formula	space group	theory	remark	formation energy from the elements [eV per atom]	expt.
Ta2Ti intermetallic	I4/mmm, #139	PET-OMAD-S (machine-learned potential)	-	0.05	-
YSeO3F	P21/m, #11	DFT-PBEsol	-	-2.45	-
calcium lanthanum platinum nitride CaLa2PtN	P4/mmm, #123	rev-vdW-DF2	doubtful: it includes the strain energy of another functional's geometry	-0.89	-
Mg2Cu3Zn3 intermetallic	Amm2, #38	vdW-DF2	doubtful: this method may have relaxed the cell to another structure than the given one	-0.08	-
MgGa2 intermetallic	P6/mmm, #191	DFT-HSE06	-	-0.11	MgGa2 (phase not stated): formation enthalpy -27.72 kJ/mol (derived from measured fusion and liquid mixing enthalpies, fusion and mixing calorimetry)
TiTa2SiC4	P3m1, #156	PET-OMAD-S (machine-learned potential)	-	-0.03	-
Ba3GeS3O2	Cmm2, #35	mBEEF	-	-2.17	-
AuLaSrSTe2	Cmcm, #63	MS2	doubtful: it includes the strain energy of another functional's geometry	-1.43	-